Crystal & Space group & Method & Nearest neighbours (V–O) [Å] & Nearest neighbours (Rb–O) [Å] & Nearest neighbours (Cs–O) [Å] \\
\hline
Cs$_{3}$RbV$_{2}$O$_{7}$ & C2/m & r²SCAN & 1.68 & 2.90 & 2.93 \\